Simulation summary

Crystal, Space group, Functional, Result
Hf5Pd3, No. 123, DFT (r2SCAN), E_f -0.53 eV/atom
BeF48Pt8Sr7, No. 148, r2SCAN0, volume 15.1 Å^3/atom
AcAl4, P-6m2, DFT (r2SCAN), B_0 66 GPa
Cs4MgS3, No. 2, DFT (r2SCAN), r2SCAN high-frequency relative permittivity 3.74